Simulation summary

| crystal | space group | system | theory | remark | result |
|---|---|---|---|---|---|
| RePt₅ | Cmmm | - | PBEsol | - | lowest optical phonon at the zone centre (negative if imaginary) 97.03 cm⁻¹ |
| CsPbCO₃F | P-6m2 | (0001) biaxial strain, ε = +1.5% | r²SCAN | - | lowest optical phonon at the zone centre (negative if imaginary) -70.73 cm⁻¹ |
| HfZr3S2Se4Te2 | Cm | - | rVV10 | - | bulk modulus 31 GPa |
| LaTiNiAs₂ | I-4m2 | - | r²SCAN | - | volume 19.5 Å³ per atom |
| V3Mo5 | P4/mmm | - | r²SCAN+rVV10+SOC | - | density of states within about 0.2 eV of the Fermi level 0.555 states/eV per atom |
| Ba₂Al₃Ag | R-3m | - | PBEsol | - | bulk modulus 47 GPa |
| NaIrF₆ | R-3 | uniaxially strained by +3% along [1-100], zero transverse strain | PBEsol | doubtful: it relaxed to a cell whose proportions differ from the given one's by over 8% | net moment 0.25 μB per atom |
| La₄Y₂SnSiC₂ | I4/mmm | - | PET-MAD-S 1.6 (machine-learned potential) | doubtful: the cell and its end members may not have kept one structure | energy of mixing from Y6SnSiC2 and La6SnSiC2 in the Fm-3m structure 16.30 meV/atom |
| HgZn3Se2Te2 | P3m1 | +1.5% uniaxial strain along [11-20] | PBEsol | - | volume 26.8 Å³ per atom |
| BaYAuTe₃ | Cmcm | - | r²SCAN | - | volume 32.3 Å³ per atom |
| PbSe | R-3m | - | BEEF-vdW | doubtful: it relaxed to a cell whose proportions differ from the given one's by over 8%; without LO-TO splitting | top optical phonon 173 cm⁻¹ |
| In2GaAlP4 | Pm | - | HSE06 | - | energy of formation -0.45 eV per atom |
| V3W5 | P4/mmm | - | PBEsol | - | density of states within about 0.2 eV of the Fermi level 0.516 states/eV per atom; shear modulus (Hill average) 105.5 GPa; Young's modulus (Hill average) 280.9 GPa; elastic constant C11 463.9 GPa; elastic constant C12 180.3 GPa; elastic constant C13 183.1 GPa |
| Ti3N | R-3c | - | vdW-DF3-opt2 | - | volume 13.6 Å³ per atom |
| Ti₂Mo₂S₅Se₃ | P3m1 | +3.38% [11-20]/[1-100] shear strain | rVV10 | - | calculated band gap 0.00 eV |
| NaCaAs | F-43m | - | r²SCAN | - | volume 27.6 Å³ per atom |
| HfTiS4 | P2/m | - | vdW-DF | - | energy of formation -1.69 eV per atom |
| Cu₂HgPbS₄ | I-42m | +2% biaxial strain parallel to (001), zero out-of-plane strain | HSE06 | - | lowest optical phonon at the zone centre (negative if imaginary) 46.35 cm⁻¹ |
| CuNCO | Cmcm | - | LDA | - | calculated band gap 1.30 eV |
| Cu₂ZnGeSe₂S₂ | C2 | - | HSE06 | - | volume 20.4 Å³ per atom |
| MgVO₃ | Cmcm | - | mTASK | - | largest spin moment on one atom 1.141 μB |
| GaAlB₂N₄ | R3m | - | PBEsol | - | birefringence (extraordinary less ordinary index) 0.001 |
| AlGa3P4 | P3m1 | +3.6% shear strain between [0001] and [1-100] | HSE06 | - | calculated smallest direct gap 2.241 eV; energy relative to the unstrained cell 3.689 meV/atom; shear stress 1.603 GPa |
| CaAgGa₂Ge | I4mm | - | MACE-MPA-0 (machine-learned potential) | - | lowest optical phonon at the zone centre (negative if imaginary) 56.82 cm⁻¹ |
| B₂PAs | Pmc2₁ | (001) biaxial strain, ε = +2.4% | r²SCAN-L | - | energy relative to the unstrained cell 17.65 meV/atom; mean in-plane stress, positive in tension 9.047 GPa |
| ScCuIn | F-43m | at the lattice parameters of ScZnIn | LDA+SOC | - | density of states within about 0.2 eV of the Fermi level 1.213 states/eV per atom; mean Fermi velocity 2.591 10⁵ m/s |
| Hf₃Pd | P4/mmm | - | SevenNet-l3i5 (machine-learned potential) | - | volume 20.2 Å³ per atom |
| As₅P₃ | P3m1 | - | rev-vdW-DF2 | - | density of states within about 0.2 eV of the Fermi level 0.147 states/eV per atom |
| BaPt₂Ni | R-3m | at the lattice parameters of BaIr₂Ni | r²SCAN | - | resistivity at 300 K 16.4 μΩ cm |
| Sr₂PtAu₃ | R-3m | - | r²SCAN | - | lowest optical phonon at the zone centre (negative if imaginary) 54.53 cm⁻¹ |
| Mg₄Bi₂AsPO₁₂ | Amm2 | at 6 GPa | r²SCAN+D3(BJ) | - | mean electronic relative permittivity 3.452; long-wavelength refractive index (mean over directions) 1.858 |
| RbBa₂TaO₅ | Immm | - | PBEsol | - | lowest optical phonon at the zone centre (negative if imaginary) 52.84 cm⁻¹; mean electronic relative permittivity 4.229; mean lattice thermal conductivity at 300 K 3.115 W/(m K); mean lattice thermal conductivity at 300 K with a single isotope of each element 3.122 W/(m K); long-wavelength refractive index (mean over directions) 2.056 |